First-principles data

Within hybrid DFT (HSE06), PaTl₃Ge₂Te₆ (C2/m, no. 12) is found to have a calculated band gap of 1.16 eV.

Within DFT (r2SCAN), TaNi2 (I4/mmm) is found to have a calculated band gap of 0.00 eV.

Within DFT (r2SCAN), TlGaP4O12 (C2/m) is found to have a calculated band gap of 5.55 eV.

Within hybrid DFT (HSE06), CuLu₂O₄ (I4/mmm, no. 139) is found to have a calculated band gap of 2.66 eV.

C₁₃H₁₄N₂O₆ (P1, no. 1) was studied in hybrid DFT (HSE06), where its calculated band gap equals 2.40 eV.

EuAs2O6 (P-31m) was studied in hybrid DFT (HSE06), where its calculated band gap equals 0.89 eV.

ordered Cd₀.₇₅Zn₀.₂₅Se (P4̄3m, no. 215) was studied in GW (G₀W₀@r2SCAN), where its calculated band gap equals 1.89 eV.

Within DFT (r2SCAN), TaTiB₂ (Amm2, no. 38) is found to have a calculated band gap of 0.00 eV.